Calculated properties

- LaMgRu2Ge2 (P4mm): r2SCAN meta-GGA D(EF) 0.38 per eV per atom
- Ba-Sr-Zn-Al compound BaSrZnAl (#160): r²SCAN+rVV10 D(EF) 0.62 per eV per atom
- Th3Ni3Sn4 (I-43d): r2SCAN meta-GGA D(EF) 1.08 per eV per atom
- Mg-Pd-Au compound MgPd3Au2 (#65): r2SCAN meta-GGA D(EF) 0.32 per eV per atom
- Cr-Pd-Sn compound CrPd15Sn4 (#123): r2SCAN meta-GGA D(EF) 0.44 per eV per atom
- manganese aluminum silicide Mn6AlSi (#123): r2SCAN meta-GGA D(EF) 0.55 per eV per atom
- Ni-Rh-In compound NiRh2In3 (#164): r2SCAN meta-GGA D(EF) 0.50 per eV per atom
- Ca2RhPdZn (Imm2): r2SCAN meta-GGA D(EF) 0.35 per eV per atom
- Ti-Fe-Cu compound Ti3Fe2Cu (#123): r2SCAN meta-GGA D(EF) 0.77 per eV per atom
- calcium nickel iridium silicide Ca2Ni3IrSi4 (#115): r2SCAN meta-GGA D(EF) 0.36 per eV per atom
- GdSnGe (Cmcm): r2SCAN meta-GGA D(EF) 0.42 per eV per atom
- lanthanum yttrium telluride LaY4Te5 (#71): r²SCAN+rVV10 D(EF) 0.59 per eV per atom
- Ba2Pd3As3 (Immm): r2SCAN meta-GGA D(EF) 0.33 per eV per atom
- Sc-Rh-In-Ga compound Sc2Rh4InGa (#123): r2SCAN meta-GGA D(EF) 0.14 per eV per atom
- Ca-Au-Al compound Ca3AuAl3 (#12): r2SCAN meta-GGA D(EF) 0.64 per eV per atom
- scandium iridium antimonide ScIrSb (#216): r2SCAN meta-GGA D(EF) 0.82 per eV per atom